MgZn2-type TiZn2, (11-20) surface | r2SCAN | surface formation energy: 1.78 J/m²